Computed values

InSnBi in Pnma | HSE06 | density of electronic states g(E) within roughly 0.4 eV on either side of the Fermi level 0.472 states/eV per atom
Zr2Zn3Ga in Fmmm | LDA | density of electronic states g(E) within roughly 0.4 eV on either side of the Fermi level 0.530 states/eV per atom
Ag2TeBr6 in R-3, R-3 configuration, 33% heteroatomic pairs | r2SCAN+D3(BJ) | density of electronic states g(E) within roughly 0.4 eV on either side of the Fermi level 0.783 states/eV per atom | E_rel (reference: R-3 ordering, 67% unlike pairs) 212.7 meV atom⁻¹
Pd8Sn3 in C2/m, uniaxially strained by +3% along [100] | HSE06 (remark: doubtful: the average over energy may be far from the value at the Fermi level itself, and can even change the other way) | density of electronic states g(E) within roughly 0.4 eV on either side of the Fermi level 0.310 states/eV per atom
SrMgZnSi2 in P42/mmc | PBEsol | density of electronic states g(E) within roughly 0.4 eV on either side of the Fermi level 0.331 states/eV per atom | energy per atom referenced to the I-4m2 atomic arrangement 9.427 meV atom⁻¹
MgAl2Nb6C3 in Cm, Cm order with 33% unlike pairs | PBEsol | density of electronic states g(E) within roughly 0.4 eV on either side of the Fermi level 0.427 states/eV per atom | E_rel (reference: Cm ordering, 67% unlike pairs) 4.727 meV atom⁻¹
Ba3Nb2TiO9 in P-3m1 | PBEsol | density of electronic states g(E) within roughly 0.4 eV on either side of the Fermi level 0.226 states/eV per atom | Hill-averaged shear modulus G_H 103.8 GPa | VRH Young's modulus 261.6 GPa | C11 316.0 GPa | C12 110.1 GPa | C13 117.6 GPa
VSn3S2Se6 in P2/m | rev-vdW-DF2+SOC | density of electronic states g(E) within roughly 0.4 eV on either side of the Fermi level 0.395 states/eV per atom | maximum site-projected spin moment 1.088 Bohr magnetons | largest magnitude of the atomic orbital moment μ_L 0.036 Bohr magnetons
ordered CdSn0.5Ge0.5As2 in Fmm2 | PBEsol | density of electronic states g(E) within roughly 0.4 eV on either side of the Fermi level 0.169 states/eV per atom
Ni6PtGe4 in P3m1 | SCAN+rVV10 | density of electronic states g(E) within roughly 0.4 eV on either side of the Fermi level 0.573 states/eV per atom
AgGe2Te3 in C2/c | r2SCAN | density of electronic states g(E) within roughly 0.4 eV on either side of the Fermi level 0.427 states/eV per atom
CrGa in Pm-3m, uniaxially strained by -1.6% along [111] | AM05 | density of electronic states g(E) within roughly 0.4 eV on either side of the Fermi level 0.978 states/eV per atom | maximum site-projected spin moment 2.800 Bohr magnetons
ordered Sn3.5Si2.5Pb in R3m, at the lattice parameters of Sn7Ge2Si5 | PBEsol | density of electronic states g(E) within roughly 0.4 eV on either side of the Fermi level 0.187 states/eV per atom
ordered MoIn0.5Ga0.5O4 in Imm2 | WC | density of electronic states g(E) within roughly 0.4 eV on either side of the Fermi level 0.367 states/eV per atom | spin polarization near the Fermi level 37.96 % | maximum site-projected spin moment 1.008 Bohr magnetons
TaSn3SSe7 in P3m1, (0001) in-plane biaxial strain of +1% | BEEF-vdW | density of electronic states g(E) within roughly 0.4 eV on either side of the Fermi level 0.256 states/eV per atom | energy difference ΔE with respect to the unstrained lattice 1.938 meV atom⁻¹ | mean biaxial stress (tension positive) 1.098 GPa
BaCrV2O8 in P-3m1 | MS2 | density of electronic states g(E) within roughly 0.4 eV on either side of the Fermi level 0.229 states/eV per atom | spin polarization near the Fermi level 99.30 % | maximum site-projected spin moment 1.899 Bohr magnetons
ordered Ta0.25Nb0.75N in P21/m, P = 12 GPa | PBEsol | density of electronic states g(E) within roughly 0.4 eV on either side of the Fermi level 0.384 states/eV per atom
Y3P2Bi in P-3m1, P = 1 GPa | PBEsol | density of electronic states g(E) within roughly 0.4 eV on either side of the Fermi level 0.292 states/eV per atom
Ni6Au2SnPb11 in Pm | PBEsol | density of electronic states g(E) within roughly 0.4 eV on either side of the Fermi level 0.490 states/eV per atom
Sr4Ru2CoNiSi4 in P1 | LDA | density of electronic states g(E) within roughly 0.4 eV on either side of the Fermi level 0.624 states/eV per atom
Ag3AuIn8 in Ibam | HSE12 | density of electronic states g(E) within roughly 0.4 eV on either side of the Fermi level 0.301 states/eV per atom
orthorhombic TiNiSi, +1.2% shear deformation between [010] and [001] | AM05 | density of electronic states g(E) within roughly 0.4 eV on either side of the Fermi level 0.541 states/eV per atom
RbV2S2O in P4/mmm, at the lattice parameters of CsV2S2O | PBEsol | density of electronic states g(E) within roughly 0.4 eV on either side of the Fermi level 0.344 states/eV per atom | Hill-averaged shear modulus G_H 34.76 GPa | VRH Young's modulus 85.77 GPa | maximum site-projected spin moment 1.341 Bohr magnetons | VRH Poisson's ratio 0.234 | polycrystalline longitudinal sound velocity 5.020 km/s
Co2Ni3Si10 in Immm, +2.4% biaxial strain in the (001) plane, other dimensions held | LDA | density of electronic states g(E) within roughly 0.4 eV on either side of the Fermi level 0.210 states/eV per atom